Simulation summary

compound  case  functional  remark  ZPE-uncorrected reaction energy (electronic energies only) [eV]  reaction free energy ΔG(T = 200 °C, p_i = 1 bar for each gas) [eV]  reaction free energy ΔG(T = 300 °C, p_i = 1 bar for each gas) [eV]  reaction free energy ΔG(T = 400 °C, p_i = 1 bar for each gas) [eV]
reaction 1/2 [RhCl3]2(g) + 3/2 SiH4(g) → Rh(s) + 3/2 SiCl2(g) + 3 H2(g)  -  optB88-vdW//rev-vdW-DF2  this method missed its lab check, putting depositions too far uphill  -1.87  -3.50  -3.81  -4.11
reaction 1/2 [Cu(Me-amd)]2(g) + 3 Al(CH3)3(g) → CuAl2(s) + Al(Me-amd)(CH3)2(g) + 7 CH3(g)  Me-amd: N,N'-dimethylacetamidinate  rev-vdW-DF2  this method missed its lab check, putting depositions too far uphill  10.04  6.60  6.00  5.40
reaction 12/7 Ni2Si(s) + Ni(CH2CHCH2)Cp(g) → 1/7 Ni31Si12(s) + 11/2 C(s) + 5/2 CH4(g)  -  r²SCAN+rVV10//rev-vdW-DF2  this method missed its lab check, putting depositions too far uphill  -4.67  -5.41  -5.55  -5.68
reaction Co(iPr-dad)2(g) + 2 SiH2Cl2(g) → CoSi2(s) + 2 CH3CH(CH3)NCCHNC(CH3)CH3(g) + 2 H2(g) + 4 HCl(g)  iPr-dad: 1,4-diisopropyl-1,4-diazabutadiene  optB88-vdW//rev-vdW-DF2  this method missed its lab check, putting depositions too far uphill  5.63  1.51  0.77  0.03
reaction Ru(acac)3(g) + 9 NH3(g) → Ru(s) + 9 HCN(g) + 6 CO(g) + 39/2 H2(g)  acac: acetylacetonate  r²SCAN+rVV10//rev-vdW-DF2  this method missed its lab check, putting depositions too far uphill  31.78  10.80  7.44  4.04
reaction 9 CoSi2(s) + Co(tmeda)Cl2(g) → 1/2 Si3N4(s) + 10 CoSi(s) + 6 SiC(s) + 1/2 SiCl4(g) + 8 H2(g)  tmeda: tetramethylethylenediamine  r²SCAN+rVV10//rev-vdW-DF2  this method missed its lab check, putting depositions too far uphill  -4.93  -10.39  -11.16  -11.93
reaction [Al(N(CH3)2)3]2(g) + Ti(N(CH3)2)2Cl2(g) → TiAl(s) + Al(N(CH3)2)Cl2(g) + 1/2 HN(CH3)2(g) + 13/2 CH3NCH2(g) + 3 H2(g)  -  RPBE//rev-vdW-DF2  this method missed its lab check, putting depositions too far uphill  8.79  0.98  -0.40  -1.78
reaction [AlH(CH3)2]2(g) + 1/2 [NiCl2]2(g) → Ni(s) + Al(CH3)3(g) + Al(CH3)Cl2(g) + H2(g)  -  RPBE//rev-vdW-DF2  this method missed its lab check, putting depositions too far uphill  -2.22  -3.18  -3.36  -3.55
reaction 12/13 Al3Ta(s) + AlH3(N(CH3)3)(g) → 9/13 Al4C3(s) + AlN(s) + 12/13 TaC(s) + 6 H2(g)  -  rev-vdW-DF2  this method missed its lab check, putting depositions too far uphill  -2.83  -6.45  -6.98  -7.53
the reaction Ni(iPr-dad)2(g) + 1/2 Si2H6(g) → NiSi(s) + 10/3 CH3CHCH2(g) + 2 CH3CN(g) + 2 HCN(g) + 7/2 H2(g)  iPr-dad: 1,4-diisopropyl-1,4-diazabutadiene  rev-vdW-DF2  this method missed its lab check, putting depositions too far uphill  5.65  -2.55  -4.03  -5.52
reaction Ir(acac)(CO)2(g) + [Al(N(CH3)2)3]2(g) → IrAl(s) + Al(N(CH3)2)2(acac)(g) + 2 HN(CH3)2(g) + 2 CH3NCH2(g) + 2 CO(g)  acac: acetylacetonate  rev-vdW-DF2  this method missed its lab check, putting depositions too far uphill  2.66  -1.63  -2.45  -3.26
the reaction 8 Al(CH3CH(CH2)CH3)3(g) + TaCl5(g) → Al3Ta(s) + 5 Al(CH3CH(CH2)CH3)2Cl(g) + 14 CH3C(CH2)CH3(g) + 7 H2(g)  -  RPBE//rev-vdW-DF2  this method missed its lab check, putting depositions too far uphill  3.00  -11.15  -13.68  -16.21
reaction MoO2(acac)2(g) + 1/2 CH3OH(g) → Mo(s) + 4 CH3CHO(g) + 5/2 CO(g)  acac: acetylacetonate  rev-vdW-DF2  this method missed its lab check, putting depositions too far uphill  6.21  1.73  0.90  0.07
reaction Ti(CH3)Cl3(g) + 5/2 [AlI3]2(g) + 13/2 H2(g) → Al3Ti(s) + AlCl3(g) + Al(CH3)I2(g) + 13 HI(g)  -  r²SCAN+rVV10//rev-vdW-DF2  this method missed its lab check, putting depositions too far uphill  13.97  9.92  9.18  8.45
reaction Ta(CH3O)5(g) + Si2H6(g) → TaSi2(s) + 5 CO(g) + 21/2 H2(g)  -  r²SCAN+rVV10//rev-vdW-DF2  this method missed its lab check, putting depositions too far uphill  11.01  1.01  -0.66  -2.34
reaction NiCp(NO)(g) + 2/3 Si3H8(g) → NiSi2(s) + CpH(g) + 13/6 H2(g) + NO(g)  -  rev-vdW-DF2  this method missed its lab check, putting depositions too far uphill  -0.52  -1.93  -2.21  -2.48
reaction Ir(C2H4)2Cp(g) + 49/2 H2O2(g) → Ir(s) + 9 CO2(g) + 31 H2O(g)  -  RPBE//rev-vdW-DF2  this method missed its lab check, putting depositions too far uphill  -79.06  -88.80  -90.73  -92.61
reaction 2 Ni(EtCp)2(g) + 1/2 Si2Cl6(g) + 7/2 H2(g) → Ni2Si(s) + 4 EtCpH(g) + 3 HCl(g)  EtCpH: 1-ethylcyclopentadiene  rev-vdW-DF2  this method missed its lab check, putting depositions too far uphill  -1.27  -1.99  -2.18  -2.38
reaction MoOCl4(g) + 5 SiH3N(CH3)2(g) → MoSi2(s) + 5 CH3NCH2(g) + 2 SiCl2(g) + SiO(g) + 10 H2(g)  -  optB88-vdW//rev-vdW-DF2  this method missed its lab check, putting depositions too far uphill  7.86  -0.78  -2.30  -3.84
reaction TiBr4(g) + 2 SiH4(g) → TiSi2(s) + 2 H2(g) + 4 HBr(g)  -  RPBE//rev-vdW-DF2  this method missed its lab check, putting depositions too far uphill  3.19  1.41  1.07  0.72
reaction CoH(PF3)4(g) + Al(CH3)3(g) → CoAl(s) + 4 PF3(g) + C2H6(g) + CH4(g)  -  RPBE//rev-vdW-DF2  this method missed its lab check, putting depositions too far uphill  -0.97  -3.64  -4.17  -4.69
reaction 3 Mo(PF3)6(g) + SiH3N(CH3)2(g) → Mo3Si(s) + 18 PF3(g) + CH3NCH2(g) + 2 H2(g)  -  optB88-vdW//rev-vdW-DF2  this method missed its lab check, putting depositions too far uphill  9.75  -4.80  -7.51  -10.17
reaction 2 IrSi(s) + Si2Cl6(g) → 1/2 Ir4Si5(s) + 3/2 SiCl4(g)  -  optB88-vdW//rev-vdW-DF2  not checked against measurements  -0.28  -0.49  -0.53  -0.57
reaction Ru(acac)3(g) + SiH4(g) → RuSi(s) + 3 CH3CHO(g) + 3 C2H4(g) + 3 CO(g) + 1/2 H2(g)  acac: acetylacetonate  rev-vdW-DF2  this method missed its lab check, putting depositions too far uphill  4.51  -1.83  -3.05  -4.26
reaction NbH3Cp2(g) + 4 SiH4(g) → NbSi2(s) + 2 cyclo[CH(SiH3)CHCHCHCH](g) + 13/2 H2(g)  -  RPBE//rev-vdW-DF2  this method missed its lab check, putting depositions too far uphill  -0.48  -2.63  -3.05  -3.47
reaction Ru(C6H6)(chd)(g) + 3 [Al(N(CH3)2)3]2(g) → RuAl6(s) + chd(g) + C6H6(g) + 17/2 HN(CH3)2(g) + 19/2 CH3NCH2(g) + 1/2 H2(g)  chd: 1,3-cyclohexadiene  optB88-vdW//rev-vdW-DF2  this method missed its lab check, putting depositions too far uphill  19.98  5.39  2.61  -0.15
reaction 5 Rh(acac)(CO)2(g) + 3 SiHCl3(g) + 11/2 H2(g) → Rh5Si3(s) + 5 CH3CCH(g) + 5 CH2CO(g) + 10 CO(g) + 9 HCl(g) + 5 H2O(g)  acac: acetylacetonate  optB88-vdW//rev-vdW-DF2  this method missed its lab check, putting depositions too far uphill  23.95  7.20  3.97  0.79
reaction 3 Ir(C2H4)2Cp(g) + 5 SiH3N(CH3)2(g) → Ir3Si5(s) + 3 CpH(g) + 17/2 C2H4(g) + 5 HCN(g) + 27/2 H2(g)  -  r²SCAN+rVV10//rev-vdW-DF2  this method missed its lab check, putting depositions too far uphill  9.21  -7.36  -10.29  -13.22
reaction 3 Rh(acac)3(g) + 4/3 Si3H8(g) → Rh3Si4(s) + 9 CH3CCH(g) + 63/8 CH2CO(g) + 9/4 CO2(g) + 16/3 H2(g) + 45/8 H2O(g)  acac: acetylacetonate  rev-vdW-DF2  this method missed its lab check, putting depositions too far uphill  22.37  0.59  -3.46  -7.49
deposition of WSi2(s) from WCl5(g) and 13/2 SiHCl3(g), releasing 9/2 SiCl4(g) and 13/2 HCl(g)  -  optB88-vdW//rev-vdW-DF2  this method missed its lab check, putting depositions too far uphill  1.71  -0.01  -0.35  -0.68
reaction Rh(CH2CHCH2)(CO)2(g) + Al(CH3)3(g) + 4/3 H2(g) → RhAl(s) + 11/9 CH3CHCH2(g) + 2 CO(g) + 7/3 CH4(g)  -  RPBE//rev-vdW-DF2  this method missed its lab check, putting depositions too far uphill  -2.80  -3.82  -4.06  -4.28
the reaction 1/2 [CoCl2]2(g) → Co(s) + Cl2(g)  -  rev-vdW-DF2  this method missed its lab check, putting depositions too far uphill  1.00  0.86  0.83  0.81